{"compound": "CH3/PF3-covered δ-Ni2Si(100) (b < a < c, Ni-terminated, 2.9 PF3/nm²)", "system": "cell cross-section 1.05 nm^2", "method": "rev-vdW-DF2", "remark": "this method missed its lab check on clean surfaces", "Ead (negative = bound) [eV]": -2.29, "change in adsorption energy relative to the clean surface (positive = weaker binding) [eV]": -0.11}
{"compound": "AlEt3 adsorbed on fluorinated bixbyite Y2O3(111), with 3.1 bridging F per nm²", "system": "coverage 0.52 per nm², intact", "method": "HSE06-D3//r2SCAN+rVV10", "remark": "not checked against measurements; counts from the monomer, though the vapour can be largely dimers", "energy of adsorption, negative when adsorption is favorable [eV]": -2.90}
{"compound": "B2H6 adsorbed on an amorphous HfO2 surface carrying 6.7 F per nm²", "system": "molecular adsorbate, areal density 0.84 nm⁻²", "method": "RPBE-D3//r2SCAN+rVV10", "remark": "not checked against measurements; one small patch, and a learned potential made the glass; the surface is metastable, as it has a lower form", "energy of adsorption, negative when adsorption is favorable [eV]": -0.44}
{"compound": "atomic I adsorbed on Co/Si-terminated CoSi(100) precovered with 5.1 I per nm²", "system": "cell cross-section 1.17 nm^2", "method": "r2SCAN+rVV10//rev-vdW-DF2", "remark": "the same calculation in rev-vdW-DF2 missed its lab check on clean surfaces; the layer rearranges into a higher form than its reference, and a lower one may exist; the search may have missed a lower arrangement of the layer; the slab's lower magnetic state isn't used", "Ead (negative = bound) [eV]": -1.35, "change in adsorption energy relative to the clean surface (positive = weaker binding) [eV]": 1.44}
{"compound": "H2O on IrSi(011) (axes b < a < c), Si termination, precovered with 15.3 Si per nm²", "system": "cell cross-section 1.57 nm^2", "method": "RPBE//rev-vdW-DF2", "remark": "the same calculation in rev-vdW-DF2 missed its lab check on clean surfaces; the surface itself rearranges; the layer is metastable", "Ead (negative = bound) [eV]": -0.09, "change in adsorption energy relative to the clean surface (positive = weaker binding) [eV]": 0.23}
{"compound": "SiH3CH3 on Ni/Si-terminated NiSi(111) with preadsorbed acac (1.9 nm⁻²)", "system": "1.54 nm² cell, acac: acetylacetonate", "method": "r2SCAN+rVV10//rev-vdW-DF2", "remark": "the same calculation in rev-vdW-DF2 missed its lab check on clean surfaces", "Ead (negative = bound) [eV]": -0.44}
{"compound": "NF3 at the mono-Cl-terminated Si(111) surface, one Cl per topmost Si", "system": "molecular adsorbate, areal density 0.87 nm⁻²", "method": "r2SCAN+rVV10", "remark": "not checked against measurements", "energy of adsorption, negative when adsorption is favorable [eV]": -0.15}
{"compound": "SiH2Cl2 adsorbed on the CH3O-precovered Si-terminated NbSi2(10-12) surface (7.8 CH3O/nm²)", "system": "cell cross-section 1.53 nm^2", "method": "RPBE//rev-vdW-DF2", "remark": "the same calculation in rev-vdW-DF2 missed its lab check on clean surfaces; the surface itself rearranges; an adsorbed state may be short-lived; it may split as it lands", "Ead (negative = bound) [eV]": 0.14}